Computed values

| formula | case | theory | remark | result |
|---|---|---|---|---|
| gaseous GaH2(NEtMe) | name: (ethylmethylamido)dihydridogallium | r2SCAN-D4//ωB97X-D3(BJ) | not checked against measurements; the ion is at best metastable | AEA 0.14 eV; VDE (anion) 0.83 eV |
| clean TiN(100) | reaction SiMe3(NMe2) → C5H14NSi* + H* (by C-H scission, with the H going to the surface's N; SiMe3(NMe2) = (dimethylamino)trimethylsilane), 1.16 nm² periodic slab, gas held at 10 Pa | transition-state theory on optB88-vdW//r2SCAN+rVV10 | r2SCAN+rVV10 missed its lab check on sticking probabilities; the product can fall back, so it assumes a further step that takes 1 s; with estimated vibrations | log10(r_net / s⁻¹) per site at 150 °C, competing reactions neglected -14.5; log10(r_net / s⁻¹) per site at 250 °C, competing reactions neglected -14.9; log10(r_net / s⁻¹) per site at 350 °C, competing reactions neglected -15.1; log10(r_net / s⁻¹) per site at 450 °C, competing reactions neglected -15.2 |